Simulation summary

## OH-terminated amorphous Al2O3 (7.2 OH nm⁻²), reaction O-H* + MoO2(acac)2 → O-MoO2(acac)* + Hacac (MoO2(acac)2 = bis(acetylacetonato)dioxomolybdenum) at a full inhibitor layer of (dimethylamino)trimethylsilane (bound by SiMe3(NMe2) + H* → SiC3H9* + C2H7N; 2.7 per nm²), less one molecule per cell,, 1.11 nm² of surface per supercell
rev-vdW-DF2//r2SCAN+rVV10 results
remark: not checked against measurements; crowded by its periodic images; one patch of a glass that a learned potential made; the slab has a lower form
ETS − EIS, with the adsorbed state as initial state (IS): 0.92 eV